Tl₂Te₂O₇ in P1 | DFT (r2SCAN) | net magnetic moment μ: 0.00 Bohr magnetons per atom
In₄Te₂S in P2/m | r2SCAN+rVV10 | net magnetic moment μ: 0.00 Bohr magnetons per atom
ordered W₀.₅Mo₀.₅O₂ in Cmmm | r2SCAN+U | net magnetic moment μ: 0.67 Bohr magnetons per atom
ZnCoS2 in R3m | r2SCAN+rVV10 | net magnetic moment μ: 0.00 Bohr magnetons per atom
Hf(SeO3)2 in P-3 | r2SCAN+rVV10 | net magnetic moment μ: 0.00 Bohr magnetons per atom
magnesium nickel germanide (Mg₂Ni₉Ge₈) in P6/mmm | DFT (r2SCAN) | net magnetic moment μ: 0.00 Bohr magnetons per atom
RbGaSi₇P₂ in P2₁/m | hybrid DFT (HSE06) | net magnetic moment μ: 0.00 Bohr magnetons per atom
KSiB3 in R-3m | r2SCAN+rVV10 | net magnetic moment μ: 0.00 Bohr magnetons per atom
La₂HAsO₂ in Cmcm | r2SCAN+D4 | net magnetic moment μ: 0.00 Bohr magnetons per atom
HgCdAsBr in Pmma | r2SCAN+rVV10 | net magnetic moment μ: 0.00 Bohr magnetons per atom
Rb2NpO4 in I4/mmm | r2SCAN+U | net magnetic moment μ: 0.00 Bohr magnetons per atom
Sr₃Ag₈TiNb₃O₁₃ in C2 | r2SCAN+rVV10 | net magnetic moment μ: 0.00 Bohr magnetons per atom
magnesium nickel oxide (Mg₁₅NiO₁₆) in R3̄m | r2SCAN+U (remark: the magnetic order is undecided) | net magnetic moment μ: 0.06 Bohr magnetons per atom
PbBiZrNbO₇ in P4₁ | r2SCANh | net magnetic moment μ: 0.00 Bohr magnetons per atom
tantalum sulfide (TaS₃) in P2₁/m | r2SCAN+rVV10 | net magnetic moment μ: 0.00 Bohr magnetons per atom
Be₂SiTe₄ in I4̄ | r2SCAN+rVV10 | net magnetic moment μ: 0.00 Bohr magnetons per atom
Ca3Al2Ge3O12 in I41/acd | DFT (r2SCAN) | net magnetic moment μ: 0.00 Bohr magnetons per atom
CaLa2Ga4As4O2 in P-3m1 | hybrid DFT (HSE06) | net magnetic moment μ: 0.00 Bohr magnetons per atom
Co₄Be₁₇Al₃ intermetallic in R3m | DFT (r2SCAN) (remark: the magnetic order is undecided) | net magnetic moment μ: 0.00 Bohr magnetons per atom
YBiGaSbO₇ in Ima2 | DFT (r2SCAN) | net magnetic moment μ: 0.00 Bohr magnetons per atom
zirconium nitride (Zr₇N) in R3̄ | DFT (r2SCAN) | net magnetic moment μ: 0.00 Bohr magnetons per atom
ScTi(BO₃)₂ in P2/c | hybrid DFT (HSE06) (remark: the magnetic order is undecided) | net magnetic moment μ: 0.10 Bohr magnetons per atom
Sm2GeO5 in C2/c | DFT (r2SCAN) (remark: 4f moments left out) | net magnetic moment μ: 0.00 Bohr magnetons per atom
manganese molybdenum oxide (MnMoO₄) in I4₁/a | r2SCAN+U | net magnetic moment μ: 0.00 Bohr magnetons per atom
beryllium tin telluride (Be₃SnTe₄) in Pm | r2SCAN+rVV10 | net magnetic moment μ: 0.00 Bohr magnetons per atom
NaAu₃Ga₂Al₂S₈ in Pbam | r2SCANh | net magnetic moment μ: 0.00 Bohr magnetons per atom
Bi₇Te₁₀I in P3m1 | r2SCAN+rVV10 | net magnetic moment μ: 0.00 Bohr magnetons per atom
indium oxide (In₂O) in Pa3̄ | DFT (r2SCAN) | net magnetic moment μ: 0.00 Bohr magnetons per atom
zirconium beryllium phosphide (ZrBeP₂) in I4̄2d | DFT (r2SCAN) | net magnetic moment μ: 0.00 Bohr magnetons per atom
SnGe₅O₁₂ in P3̄1m | DFT (r2SCAN) | net magnetic moment μ: 0.00 Bohr magnetons per atom
Pb₃LaTiNb₃O₁₄ in P1 | DFT (r2SCAN) | net magnetic moment μ: 0.00 Bohr magnetons per atom
cesium rhodium phosphide (CsRh₂P₂) in I4/mmm | DFT (r2SCAN) | net magnetic moment μ: 0.00 Bohr magnetons per atom